Calculated properties

According to DFT (PBE), the 2H-gallium arsenide(10-10) surface (7.0 Å thick film) has an IP of 5.0 eV. In the lab, GaAs (F-43m) shows an ionisation energy of 5.56 eV.
At the DFT (PBEsol) level, a sheet of BiSb3Te6 shows a calculated width of the largest electronic gap close to E_F of 0.718 eV and a calculated occupied-unoccupied gap of 0.718 eV.